DFT results

Compound	Case	Theory	Remark	Ferroelectric switching barrier [meV per 4-atom cell]
an SnS-type monolayer of SnS	uniform polarization reversal at fixed lattice	r²SCAN	not checked against measurements	163.43